InScAsCl (R3m) (at 4 gigapascals) was studied in rev-vdW-DF2, where its hole effective mass (harmonic mean over directions) equals 1.041 m₀.